First-principles data

At the r²SCAN level, interstitial O in amorphous In-Ga-Zn oxide (In:Ga:Zn = 1:2:1) (at a site where it rests at charge 0 as a peroxide ion, with O bonded to Ga at 1.97 Å, Zn at 2.06 Å, and O bonded to In at 2.15 Å, In at 2.16 Å, Fermi level at the conduction band minimum, against ½O2) (remark: a learned potential made the glass; not checked against measurements, and a related check on crystals missed; one site in one model) shows a formation energy of the defect in the 0 charge state of 0.59 eV and a formation energy of the defect in the -2 charge state of -0.72 eV. At the rev-vdW-DF2//r²SCAN+rVV10 level, B2H6 precursor or reactant on an unpassivated monoclinic HfO2(-111) surface (molecular adsorption, coverage 0.76 nm⁻²) (remark: not checked against measurements; at best metastable, as a reacted form is lower in r2SCAN+rVV10) shows a binding energy to the surface (negative if bound) of -0.52 eV.